| compound | space group | functional | result |
|---|---|---|---|
| BaCaLa2Ir | P4/mmm, no. 123 | DFT (r2SCAN) | interband ε2 (0.5 eV) 44; interband ε2 (0.75 eV) 32; interband ε2 (1 eV) 23; interband ε2 (1.25 eV) 20; interband ε2 (1.5 eV) 16; interband ε2 (2 eV) 16 |
| Pt5Ge2 | P4/mmm, no. 123 | DFT (r2SCAN) | interband ε2 (3 eV) 17; interband ε2 (5 eV) 7.8 |